DFT results

formula  symmetry  case  functional  remark  result
Br loss from Ta(NH2)Br3* to give Ta(NH2)Br2* and Br* on the N-terminated (10-11) facet of epsilon-TaN  -  -  optB88-vdW//rev-vdW-DF2  the same calculation in rev-vdW-DF2 missed its lab check; no saddle, as the path falls straight to the products; the top lies below the separated reactants or products  top of the proposed energy profile, referenced to the adsorbed reactant -0.03 eV
the gas-phase dissociative electron attachment e⁻ + AlCl(NMe3) → AlCl⁻ + NMe3  -  -  CCSD(T)//ωB97X-D3(BJ)  not checked against measurements  minimum energy thermochemically required for the reaction at 0 K 0.51 eV
ScClI⁺ + Cl + 2e⁻ channel in electron ionization of gaseous ScCl2I  -  -  PBE0-D3(BJ)//ωB97X-D3(BJ)  not checked against measurements  minimum energy thermochemically required for the reaction at 0 K 12.09 eV
peroxide defect (q = +2) formed by hole self-trapping in amorphous In-Zn oxide with In:Zn = 1:2  -  on atoms within a few Å of an O site at the top of the valence band, originally bonded to Zn at 1.91 Å, Zn at 2.00 Å, In at 2.11 Å, Zn at 2.40 Å  DD-PBE0  a learned potential made the glass; not checked against measurements, and a related check on crystals missed; a single hole may be bound too weakly; one site in one model  effective electron correlation energy (U) -0.56 eV
tetragonal P42/nmc Hf0.5Zr0.5O2 with Be substituting 3.12% of the cation sites and charge-compensating vacancies on 1.56% of the O sites  -  clamped to the polar phase's (111) plane at +2% biaxial strain, in its own lowest orientation, one quasi-random Zr16Hf15BeO63 cell  DFT-LDA  not checked against measurements; the tetragonal cell is distorted, and is tetragonal only on average  direction-averaged optical permittivity 5.23
reaction H2O2 + GeH(GeH3)3 → H2O + GeH(GeH3)2(OGeH3) in aqueous solution  -  undissociated molecules at 1 mol/L in pure water, no explicit solvent  LC-ωPBE-D3(BJ)/SMD//B3LYP-D4  checked against only a few measurements  Gibbs free energy change for the reaction at 25 °C -333.2 kJ/mol
tetragonal ZrO2:Ge (P42/nmc, Ge at 3.12% of cations)  -  stress-free, one quasi-random Zr31GeO64 cell  r2SCAN+rVV10  not checked against measurements  pseudocubic lattice parameter, shortest axis 5.077 Å; middle pseudocubic lattice parameter 5.077 Å; length of the longest pseudocubic cell edge 5.195 Å
an intermediate of the gas-phase reaction Al(CH3CH(CH3)O)(CH3)2 + SiH(OSiH3)3 → Al(Si(OSiH3)3)(CH3)2 + CH3CH(CH3)OH  -  singlet, whose only reacting bonds are the old Al-O and the new H-O; second reactant: a molecular model of a hydride; surface modeled: silica  ωB97X-D3(BJ)  -  hydrogen–oxygen distance for the bond that the reaction forms 1.02 Å; H-O MBO (bond formed on reaction) 0.76
splitting of a free SiFCl molecule into neutral SiF and Cl fragments  -  -  B2GP-PLYP-D3(BJ)//ωB97X-D3(BJ)  not checked against measurements  ΔE_diss(0 K) 4.57 eV
amorphous InGaZnO4 of low density (4.75 g/cm³)  -  Zn atom (bonded to 3 O; to 4 O without the defect; 3.26 Å from the defect) at an O vacancy holding two H (charge +2; as one H on metal and a hydroxyl; the missing O was bonded to 2 In and 1 Zn; nearest metals In at 2.0 Å, Zn at 2.5 Å, Zn at 2.8 Å, Zn at 3.7 Å and Ga at 4.0 Å)  HSE06 on r2SCAN geometries  such values missed their lab check; a learned potential made the glass; includes a lasting rearrangement of the glass  ⁶⁷Zn quadrupolar coupling constant C_Q 51.3 MHz
the gas-phase dissociative electron attachment e⁻ + HfF4(thf) → HfF3(thf)⁻ + F  -  thf: tetrahydrofuran  r2SCAN-D4//ωB97X-D3(BJ)  not checked against measurements  minimum energy thermochemically required for the reaction at 0 K 6.58 eV
reaction Ni(tmeda)Cl* + AlH(CH3)2Cl* → Ni(tmeda)(CH3)Cl* + AlH(CH3)Cl* on Al/Ni-terminated NiAl(110)  -  tmeda: tetramethylethylenediamine  rev-vdW-DF2  this method missed its lab check; only an estimate, as no saddle converged; further bonds break past the saddle  activation energy relative to the separately adsorbed reactants 1.32 eV
gaseous Ni(CO)(N2)  -  name: carbonyl(dinitrogen)nickel  B2GP-PLYP-D3(BJ)//ωB97X-D3(BJ)  not checked against measurements; the double hybrid and the other functionals disagree; spin-contaminated  electron affinity (vertical) -1.84 eV; EA (adiabatic) -1.54 eV; vertical detachment energy of the anion -1.50 eV
otherwise bare Si(001)-2×1 surface with a full top layer of Sb atoms  -  reaction Bi (adatom) + Sb (top layer) → Bi (top layer) + Sb (adatom) (incorporation of an adatom), 2.36 nm² cell  r2SCAN+rVV10  -  average Bi adatom–substrate bond length 2.92 Å
amorphous In-Ga-Zn-O (In:Ga:Zn = 1:2:1)  -  Zn atom (bonded to 4 O; 3.80 Å from the defect) at an O vacancy (charge 0; the missing O was bonded to 2 Ga and 1 Zn; nearest metals Ga at 1.5 Å, Ga at 1.6 Å, Zn at 2.1 Å, Zn at 3.4 Å and Ga at 3.5 Å)  HSE06 on r2SCAN geometries  such values missed their lab check; a learned potential made the glass  ⁶⁷Zn quadrupolar coupling constant C_Q -16.9 MHz
bare β-Ga2O3(010)  -  reaction Ga(hfac)2* + Hhfac(g) → Ga(hfac)3* + H* (on O) at a top Ga atom (originally bonded to 3 O), 1.37 nm² cell  rev-vdW-DF2//r2SCAN+rVV10  not checked against measurements; a state may be metastable; crowded by its periodic images; the surface is metastable, as it has a lower form  reaction energy of ligand uptake -1.67 eV
otherwise H-terminated Si(110)  -  reaction SiH3CH3(g) → SiH2CH3* + H* (dissociative adsorption) at two bonded surface atoms (bare Ge and bare Ge), 1.25 nm² cell  r2SCAN+rVV10  this method missed its lab check on barriers  barrier height referenced to the adsorbed state 0.68 eV; ETS relative to separated reactants 0.25 eV; reverse reaction barrier 2.04 eV; overall reaction barrier, maximum energy rise from any state to a subsequent state 0.68 eV
the reaction cyclo[CH(SiH3)CHCHCHCH]* → cyclo[CH(SiH2)CHCHCHCH]* + H* on Si-terminated C54-TiSi2(111)  -  -  RPBE//rev-vdW-DF2  the reactant is unbound in this method, so this means little  activation energy from the adsorbed reactant 0.18 eV
nonpolar o-phase (Pbcn) ZrO2 (111) film with 5 layers of metal ions and vacuum on both sides  -  indexed on a 5.0 × 5.6 × 5.2 Å cell, with 2 × (O replaced by NH) on each face per 48 Å² cell  r2SCAN+rVV10  not checked against measurements; the Pbcn crystal isn't quite a minimum; it may have no barrier to the lower form; only metastable  surface excess stress parallel to the cell edge of length 7.22 Å (positive values indicate tension) 2.97 N/m; surface stress perpendicular to the 7.22 Å cell edge (tensile positive) 4.04 N/m; abs. shear surface stress (along the 7.22 Å cell axis) 0.15 N/m
SrTiO3  Pm-3m  cubic perovskite structure, in tension along [100], other stresses relaxed  DFT (PBEsol)  not checked against measurements; in r2SCAN the structure is unstable, or nearly so, even before it's strained; earlier instabilities weren't tested  ε_eng at peak tensile stress 22.5 %
gaseous Htfac  -  name: trifluoroacetylacetone (enol)  ωB97M-V//ωB97X-D3(BJ)  not checked against measurements  adiabatic ionization energy (rearranged cation) 9.32 eV; electron affinity (vertical) 0.20 eV; vertical detachment energy of the anion 1.19 eV
amorphous Ga-Zn-O with Ga:Zn = 2:1  -  O atom (bonded to 3 Ga; 2.74 Å from the defect) at an O vacancy (charge 0; the missing O was bonded to 2 Ga and 1 Zn; nearest metals Ga at 1.5 Å, Ga at 1.7 Å, Zn at 2.2 Å, Ga at 3.2 Å and Ga at 3.3 Å)  HSE06 on r2SCAN geometries  such values missed their lab check; a learned potential made the glass  ¹⁷O NMR quadrupolar coupling parameter C_Q 5.72 MHz
vacancy-compensated Mg-doped Pca2₁ Hf0.5Zr0.5O2, Mg on 3.12% of cation sites and vacancies on 1.56% of O sites  -  (001) film at 0% biaxial strain, one quasi-random Zr16Hf15MgO63 cell, uniform polarization reversal through the tetragonal structure  DFT (PBEsol)  not checked against measurements  transition-state energy for polarization switching, relative to the initial polar state 48.9 meV per formula unit; energy difference between the reversed and initial states at fixed dopant positions 9.4 meV per formula unit; Psp (half the switching charge along c) 50.3 μC/cm2
α-cristobalite SiO2(101) with 4.9 single silanols per nm²  -  reaction O-SiMe2(NMe2)* + H2O → O-SiMe2(OH)* + HNMe2 (co-reactant's ligand exchange; following O-H* + SiMe2(NMe2)2 → O-SiMe2(NMe2)* + HNMe2; the grafted Si is bonded to one O of the surface), 1.63 nm² cell  RPBE//r2SCAN+rVV10  not checked against measurements  adsorption energy of the reactant before it reacts (negative values mean binding) -0.36 eV; reaction energy ΔE, separated reactants → separated products -0.46 eV; energy change from the separated reactants to the separated products, at the energetically preferred site found -0.76 eV; ΔE_rxn from the separated reactants to the adsorbed products, prior to desorption -0.29 eV; desorption energy of the gas-phase product -0.17 eV
Y_Zr–V_O pair at the 180° (100) DW in polar o-phase ZrO2 (Pca2_1)  -  with the tetragonal pattern kept and the polar layers in register, charge +1, defect at (0, 0, 0) and (0.25, -0.25, 0.25) of the non-polar parent's cell, 3-fold O site, one defect per 51 Å² of wall  r2SCAN+rVV10  the defect changes its form as the wall passes  shortest bond length of Y at its most favourable position at the domain wall 2.21 Å; QB(Y), lowest-energy site at the wall 2.24 e; minimum Y bond length in the lower-energy domain 2.11 Å; Bader charge on Y in the energetically favoured domain 2.22 e
an isolated pair of neutral Zn and Br atoms  -  lowest electronic state found  scalar-relativistic r2SCAN  -  E(HOMO) at a distance of 2 Å -5.55 eV; E(HOMO) at a distance of 2.2 Å -5.89 eV
amorphous In-Ga-Zn-O (In:Ga:Zn = 2:2:1)  -  O atom (bonded to 1 In, 2 Ga and 1 Zn at 1.88 to 2.30 Å), defect-free, quenched sample 6  r2SCAN with semicore states  such values missed their lab check; a learned potential made the glass  ¹⁷O NMR quadrupolar coupling parameter C_Q 4.62 MHz
amorphous In-Zn-O with In:Zn = 5:1  -  O atom (bonded to 4 In at 2.15 to 2.31 Å) (the higher in coupling of 2 such), defect-free, quenched sample 1  HSE06 on r2SCAN geometries  such values missed their lab check; a learned potential made the glass  ¹⁷O NMR quadrupolar coupling parameter C_Q 3.05 MHz
amorphous SiO2 on an amorphous InGaZnO4 substrate  -  added F atom (bonded to 1 Si at 1.58 Å; 2.1 Å into the amorphous SiO2 from the interface) at an O vacancy with added F (charge +1; 2.1 Å into the amorphous SiO2 from the interface) in a stack  PBEsol ΔSCF on HSE06 geometries  atoms' shifts narrowly missed their lab check; one small model of the interface; includes a wider rearrangement of the stack; atoms move off their sites  F 1s core level to amorphous InGaZnO4 VBM energy separation (calibrated to one measured peak) 685.11 eV
aluminium nitride (AlN)  -  Cd replacing Al (Cd_Al), net spin 2 μB at charge +1 and 1 μB at charge 0  HSE06 hybrid DFT  such energies were too low in their lab check  vertical emission energy for recombination of a conduction band electron with the defect in charge state +1 4.72 eV; vertical photoionization energy for hole emission from charge state +1 0.88 eV
wurtzite BeO  P63mc  -  PBEsol (partly with r2SCAN force constants) + 3- and 4-phonon and isotope scattering  not checked against measurements  mean inverse phonon lifetime at 3 THz and 300 K 13 ns⁻¹; mean inverse phonon lifetime at 4 THz and 300 K 22 ns⁻¹; mean inverse phonon lifetime at 6 THz and 300 K 50 ns⁻¹; mean inverse phonon lifetime at 8 THz and 300 K 70 ns⁻¹; mean inverse phonon lifetime at 12 THz and 300 K 74 ns⁻¹; mean inverse phonon lifetime at 16 THz and 300 K 94 ns⁻¹
the gas-phase ion-pair formation e⁻ + GeF3(NH2) → GeF3⁻ + NH2⁺ + e⁻  -  -  PBE0-D3(BJ)//ωB97X-D3(BJ)  not checked against measurements  minimum energy thermochemically required for the reaction at 0 K 11.17 eV